Crystal & Symmetry & System & Method & Remark & Result \\
\hline
tetragonal CdSnS$_2$ & P4/mmm & - & HSE06 & - & lowest optical phonon at the zone centre (negative if imaginary) -32.22 cm⁻¹ \\
WC-type tantalum carbide & P$\bar{6}$m2 & [11$\bar{2}$0]–[1$\bar{1}$00] shear strain: +3.38% & rSCAN & - & density of states within about 0.2 eV of the Fermi level 0.797 states/eV per atom; mean Fermi velocity 3.765 10⁵ m/s \\
Mg3RhGa2 & Immm & +2% uniaxial strain along [100], other dimensions held & r2SCAN+SOC & - & density of states within about 0.2 eV of the Fermi level 0.432 states/eV per atom; energy relative to the unstrained cell 1.615 meV/atom; uniaxial stress, positive in tension 1.500 GPa \\
Cd2PbZnSTe3 & Amm2 & on the lattice of Cd2HgZnSTe3 & r2SCAN & - & lowest optical phonon at the zone centre (negative if imaginary) -32.50 cm⁻¹ \\
Co2RuSi2 & I4/mmm & +2% biaxial strain in the (001) plane & r2SCAN & - & net magnetic moment 0.37 μB/atom \\
cubic Pd$_2$AlSn$_3$ & Pn$\bar{3}$m & - & LDA & doubtful: it includes the strain energy of another functional's geometry & energy of mixing from PdAl2 and PdSn2 in the Fm-3m structure 27.86 meV/atom \\
monoclinic MgPbSn$_4$Se$_6$ & P2/m & [001]–[010] shear strain: +2.4% & LDA & - & energy relative to the unstrained cell 2.136 meV/atom; shear stress 1.133 GPa \\
rhombohedral Ba$_3$Sb$_2$O$_8$ & R$\bar{3}$m & - & PBEsol & - & lowest optical phonon at the zone centre (negative if imaginary) -62.14 cm⁻¹; mean electronic relative permittivity 3.862; long-wavelength refractive index (mean over directions) 1.965; birefringence (extraordinary less ordinary index) 0.056 \\